Calculated properties

Calculations on the band of the bend of CH bonded to two C (mixed with the rock of CH3 bonded to O; the 2nd highest in wavenumber of 7 such; 2 modes per cell) at the reacting site after the step O-H* + SiPh(OMe)3 → O-SiPh(OMe)2* + MeOH on α-cristobalite SiO2(101) surface with 4.9 single silanol groups per nm² (cell covering 1.6 square nanometres) with r2SCAN+rVV10 (remark: such values missed their lab check in r2SCAN+rVV10; the product may have lower forms) yield a lowest harmonic frequency in the band of 1184 cm-1 and a ν̃_harm of the band's highest-wavenumber component of 1208 cm-1. With RPBE//rev-vdW-DF2, we obtain for the reaction CH3NH2* → CH3* + NH2* on Si-terminated HfSi(210) (axes b < c < a) an activation barrier relative to the adsorbed reactant of 2.35 eV and an ETS − E(gas-phase reactant) of 1.44 eV. Calculations on gaseous HCS (name: thioformyl radical) with CCSD(T)//ωB97X-D3(BJ) yield an adiabatic ionisation potential (AIP) of 7.57 eV. With LAK on r2SCAN geometries, we obtain for a Zn atom (bonded to 4 O; to 3 O without the defect; 2.08 Å from the defect) at an O vacancy (charge +2; the missing O was bonded to 1 In and 3 Zn; nearest metals Zn at 1.9 Å, Zn at 2.1 Å, In at 2.6 Å, Zn at 2.9 Å and Ga at 3.3 Å) in InGaZnO4 (amorphous, quench rate = 270 K/ps) (remark: such values missed their lab check; a learned potential made the glass; includes a lasting rearrangement of the glass) a zinc-67 quadrupolar coupling C_Q of 29.0 MHz. With r²SCAN, we obtain for a vacant aluminum site (VAl) in Al3Y (space group P6_3/mmc, No. 194) a defect relaxation volume (96-site supercell) of -2.2 Å³. With r2SCAN ΔSCF on HSE06 geometries, we obtain for an O atom (bonded to 4 Hf at 2.10 to 2.32 Å; 3.6 Å into the amorphous HfO2 from the interface) in a stack of amorphous La2O3/amorphous HfO2 heterostructure (remark: atoms' shifts narrowly missed their lab check; one small model of the interface; includes this model's interface dipole) an O 1s chemical shift from the average binding energy in the bulk-like region of the amorphous La2O3 of 1.84 eV. Calculations on gaseous ZrH2F2 (name: difluorodihydridozirconium) with ωB97M-V without VV10//ωB97X-D3(BJ) (remark: not checked against measurements) yield an α_iso (static, electronic) of 6.48 Å³. With PBE0-D3(BJ)//ωB97X-D3(BJ), we obtain for the gas-phase ion-pair formation e⁻ + As(OMe)3 → As(OMe)2⁺ + OCH3⁻ + e⁻ (remark: not checked against measurements) a reaction threshold energy from thermochemistry at 0 K of 8.73 eV. Calculations on a single gas-phase pair of neutral F and Br atoms (sign convention: + for a positive Br end, state: lowest found) with scalar-relativistic r2SCAN yield a dipole moment function μ(R) at R = 1.6 Å of 0.66 D. With r2SCAN + Boltzmann transport with a constant mean free path, we obtain for Rh5Ge3 (space group Pbam, No. 55) (at the r2SCAN equilibrium geometry, lattice constants ordered c < a < b) (remark: this method missed its lab check; the bands' parts of the mean Hall coefficient nearly cancel, so unequal scattering could change even its sign) an apparent carrier density 1/(e·abs(⟨RH⟩)) at 295 K of 5.79 ×10²² cm⁻³ and a Hall mobility μH at 295 K per nanometer of mean free path of 0.542 cm²/Vs. With r²SCAN, we obtain for an O atom (bonded to 3 In and 1 Ga; 2.86 Å from the defect) at an O vacancy (charge 0; the missing O was bonded to 4 In; nearest metals In at 1.7 Å, In at 2.3 Å, In at 2.6 Å, In at 2.7 Å and Ga at 3.4 Å) in amorphous multicomponent oxide with In, Ga and Zn cations in a mole ratio of 10:1:1 (remark: such values missed their lab check; a learned potential made the glass; it may ionize in a larger cell) a ¹⁷O C_Q of 1.10 MHz and an asymmetry parameter of the nuclear quadrupole interaction of 0.82. With DD-PBE0 on HSE06 geometries, we obtain for lanthanum substituting for hafnium (LaHf) in ordered Hf0.5Zr0.5O2 (space group Pc, No. 7) (polar orthorhombic phase, Hf and Zr in alternate (001) planes, charge +2, spin 3/2, about C1 symmetry, nucleus: Hf with 7 O at 2.01 to 2.20 Å, 2.19 Å from the atom with the most spin) (remark: a lower, rearranged state exists; the defect's images may have set the spin's place) a spin-up minus spin-down electron count in the atom's Voronoi cell of -0.023 electrons.